First-principles data

We ran DFT (PBEsol) on Bi2Ca2CsRb [P4mm] and found that its crystallographic density Dx is 4.634 g/cc, its nearest-neighbor distance averaged over all atoms is 3.420 Å, its a is 5.432 Å, its lattice parameter c is 8.701 Å and its average distance from the Ca site to its 4 nearest neighbors is 3.208 Å. When Fe3LaO4 [Pm-3n] is calculated with r2SCAN meta-GGA, the crystallographic density Dx is 6.291 g/cc, the nearest-neighbor distance averaged over all atoms is 2.110 Å, the a is 5.804 Å and the average distance from the Fe site to its 4 nearest neighbors is 2.052 Å. When Fe4Ge4SrZr [C2/m] is calculated with DFT (PBEsol), the crystallographic density Dx is 7.206 g/cc, the nearest-neighbor distance averaged over all atoms is 2.445 Å, the a is 11.16 Å, the cell length b is 4.041 Å, the lattice parameter c is 7.633 Å and the β angle of the conventional unit cell is 112.0 degrees. We ran DFT (PBEsol) on AlAuNi2 [P4/mmm] and found that its crystallographic density Dx is 11.20 g/cc, its nearest-neighbor distance averaged over all atoms is 2.496 Å, its a is 2.911 Å, its lattice parameter c is 5.973 Å and its average distance from the Ni site to its 12 nearest neighbors is 2.646 Å. We ran r2SCAN meta-GGA on NiPt2PdSi4 [Pm] and found that its crystallographic density Dx is 9.717 g/cc, its nearest-neighbor distance averaged over all atoms is 2.373 Å, its a is 5.467 Å, its cell length b is 3.525 Å, its lattice parameter c is 5.919 Å and its β angle of the conventional unit cell is 90.26 degrees. We ran r2SCAN meta-GGA on BiGeS2ScY3 [Pm] and found that its crystallographic density Dx is 5.675 g/cc, its nearest-neighbor distance averaged over all atoms is 2.795 Å, its a is 7.005 Å, its cell length b is 4.090 Å, its lattice parameter c is 7.098 Å and its β angle of the conventional unit cell is 108.9 degrees. When Cl6Fr2Te [Fm-3m] (biaxially strained by +2.4% in the (110) plane) is calculated with HSE06 hybrid DFT, the crystallographic density Dx is 3.927 g/cc, the nearest-neighbor distance averaged over all atoms is 2.822 Å, the shortest Te–X distance (X in the first shell) is 2.541 Å and the longest Te bond length in the first coordination shell is 2.545 Å. When Ba3Cu2P4 [C2/m] is calculated with DFT (PBEsol), the crystallographic density Dx is 5.530 g/cc, the nearest-neighbor distance averaged over all atoms is 2.609 Å, the a is 11.66 Å, the cell length b is 4.119 Å, the lattice parameter c is 8.290 Å and the β angle of the conventional unit cell is 90.70 degrees. We ran r2SCAN meta-GGA on AlCa2Cu3Sn4 [P-4m2] and found that its crystallographic density Dx is 5.962 g/cc, its nearest-neighbor distance averaged over all atoms is 2.754 Å, its a is 4.315 Å, its lattice parameter c is 11.56 Å and its mean distance between the Sn site and its first-shell neighbors is 2.681 Å. We ran r2SCAN+D3(BJ) on Se6TiZr [P-1] and found that its crystallographic density Dx is 5.580 g/cc, its nearest-neighbor distance averaged over all atoms is 2.485 Å, its a is 6.484 Å, its cell length b is 6.511 Å, its lattice parameter c is 10.05 Å and its average distance from the Se site to its 4 nearest neighbors is 2.711 Å. When F6Na2Te [P-31c] is calculated with r2SCAN meta-GGA, the crystallographic density Dx is 3.617 g/cc, the nearest-neighbor distance averaged over all atoms is 2.132 Å, the a is 5.753 Å and the lattice parameter c is 9.211 Å. When rocksalt CNb (biaxially strained by -1.6% in the (110) plane) is calculated with r2SCAN meta-GGA, the crystallographic density Dx is 7.914 g/cc, the nearest-neighbor distance averaged over all atoms is 2.205 Å, the shortest Nb–X distance (X in the first shell) is 2.205 Å, the longest Nb bond length in the first coordination shell is 2.235 Å and the strain along the (110) plane normal is 1.025 %. When unstrained CNb (fcc, Fm-3m) is measured, the density is 7.8 g/cm³ (pyrolytic deposit).